{"compound": "Au1 Pd6 Zr1", "space_group": "P4/mmm, tetragonal", "method": "r²SCAN", "R at λ = 450 nm [%]": 62, "R at λ = 550 nm [%]": 58, "R at λ = 633 nm [%]": 55, "R at λ = 650 nm [%]": 55}
{"compound": "Cu1 Mg1 Pd1 Sr1", "space_group": "R3m, rhombohedral", "method": "r²SCAN", "R at λ = 450 nm [%]": 50, "R at λ = 550 nm [%]": 59, "R at λ = 633 nm [%]": 66, "R at λ = 650 nm [%]": 66}
{"compound": "La1 S2 Sc1", "space_group": "R3m, rhombohedral", "method": "r²SCAN", "R at λ = 450 nm [%]": 16, "R at λ = 550 nm [%]": 29, "R at λ = 633 nm [%]": 52, "R at λ = 650 nm [%]": 56}
{"compound": "Nb1 Ta2 Ti1", "space_group": "F-43m, cubic", "method": "r²SCAN", "R at λ = 450 nm [%]": 47, "R at λ = 550 nm [%]": 44, "R at λ = 633 nm [%]": 49, "R at λ = 650 nm [%]": 52}